Cs4AsF in C2/c by r2SCAN+rVV10 => ΔE(VB1–VB2) 0.00 eV
YRh₃ in P6₃/mmc, No. 194 by r²SCAN => real part of the dielectric constant at a wavelength of 633 nm -12, ε″(633 nm) 30